Simulation summary

Task: estimate the r2SCAN+rVV10 result for ruthenium trioxide (RuO3) (Imma).
Answer: density 4.72 g/cm³ and cohesive energy 4.68 eV/atom

Q: What does r2SCAN+rVV10 give for YMg3AsP2 (P21/m)?
A: The density is 3.40 g/cm³, the energy above competing phases is 33 meV/atom, the cohesive energy is 3.92 eV/atom and the states at Fermi level is 0.02 per eV per atom.

Q: What does r2SCAN+rVV10 give for CrIr2O7 (Cmmm)?
A: The density is 8.30 g/cm³, the energy above competing phases is 36 meV/atom, the cohesive energy is 5.14 eV/atom and the states at Fermi level is 0.29 per eV per atom.

Q: What does r2SCAN+rVV10 give for NiRh2Sb3 (P21/m) (treated as non-magnetic)?
A: The density is 9.68 g/cm³, the cohesive energy is 4.58 eV/atom and the states at Fermi level is 0.455 per eV per atom.

Q: What does r2SCAN+rVV10 give for ordered In0.5Ga0.5Sb2 (C2/m)?
A: The density is 6.00 g/cm³, the energy above competing phases is 37 meV/atom, the cohesive energy is 2.91 eV/atom and the states at Fermi level is 0.10 per eV per atom.

Q: What does r²SCAN give for chalcopyrite AgInS2 (I-42d)?
A: The density is 4.84 g/cm³, the energy above competing phases is -31 meV/atom and the cohesive energy is 3.37 eV/atom.
In the lab, AgInS2 (I-42d) shows a density of 5 g/cm³ (chalcopyrite, X-ray).

Task: estimate the r²SCAN result for Sc6Mn3Ni7Ga2 (C2/m).
Answer: density 6.22 g/cm³, energy above competing phases 34 meV/atom, cohesive energy 4.46 eV/atom and states at Fermi level 0.54 per eV per atom

Task: estimate the r2SCAN+rVV10 result for Y2MoO5(O2) (P-1).
Answer: density 5.40 g/cm³, energy above competing phases 161 meV/atom and cohesive energy 6.25 eV/atom

Task: estimate the r2SCAN+U+rVV10 result for GeW2O7 (P1).
Answer: density 8.48 g/cm³ and energy above competing phases 94 meV/atom

Q: What does r2SCAN+rVV10 give for HoMnPS (P-1)?
A: The density is 5.85 g/cm³, the energy above competing phases is 76 meV/atom and the states at Fermi level is 0.12 per eV per atom.

Task: estimate the r2SCAN+rVV10 result for LaHfSbO6 (R-3m).
Answer: density 6.96 g/cm³, energy above competing phases 85 meV/atom and cohesive energy 6.38 eV/atom

Q: What does r2SCAN+rVV10 give for AgSc2O2(PO4) (P-1)?
A: The density is 4.12 g/cm³, the energy above competing phases is 148 meV/atom and the cohesive energy is 6.02 eV/atom.

Q: What does r²SCAN give for SrAlO2F (P63/mmc)?
A: The density is 4.81 g/cm³, the energy above competing phases is 135 meV/atom and the cohesive energy is 5.86 eV/atom.

Q: What does r²SCAN give for Co3WN5 (I4/mmm)?
A: The density is 7.30 g/cm³, the energy above competing phases is 271 meV/atom, the cohesive energy is 5.01 eV/atom and the states at Fermi level is 0.30 per eV per atom.

Task: estimate the r2SCAN+rVV10 result for CuTiS2 (P21/m).
Answer: density 4.41 g/cm³, energy above competing phases 94 meV/atom, cohesive energy 4.91 eV/atom and states at Fermi level 0.23 per eV per atom

Task: estimate the r2SCAN+rVV10 result for Rb10MnGa3Al6O20(OH)4 (P1).
Answer: density 3.89 g/cm³, energy above competing phases 29 meV/atom and cohesive energy 4.78 eV/atom

Q: What does r²SCAN give for Na15BaIn4O9F11 (Cm)?
A: The density is 4.22 g/cm³ and the cohesive energy is 4.05 eV/atom.

Q: What does r²SCAN give for ordered Hg0.5Zn0.5F2 (Cmc21)?
A: The density is 7.38 g/cm³, the energy above competing phases is 76 meV/atom and the cohesive energy is 2.91 eV/atom.

Task: estimate the r2SCAN+rVV10 result for Y2PtSe5 (P-1).
Answer: density 6.93 g/cm³, energy above competing phases 168 meV/atom and cohesive energy 4.91 eV/atom

Q: What does r2SCAN+rVV10 give for AgInO(AsO4) (C2/c)?
A: The density is 5.85 g/cm³, the energy above competing phases is 101 meV/atom and the cohesive energy is 4.09 eV/atom.

Task: estimate the r2SCAN+U result for CaMn2GeN4 (P21/c).
Answer: density 4.89 g/cm³ and energy above competing phases 69 meV/atom

Task: estimate the r²SCAN result for Ba5(BO3)3Br (C2221).
Answer: density 4.96 g/cm³, energy above competing phases -3 meV/atom and cohesive energy 6.10 eV/atom

Q: What does r²SCAN give for GaMo3N5 (Cm)?
A: The density is 7.61 g/cm³, the energy above competing phases is 83 meV/atom, the cohesive energy is 5.35 eV/atom and the states at Fermi level is 0.08 per eV per atom.

Q: What does r²SCAN give for V2GaSn (I4/mmm)?
A: The density is 7.18 g/cm³, the energy above competing phases is 120 meV/atom, the cohesive energy is 3.96 eV/atom and the states at Fermi level is 0.45 per eV per atom.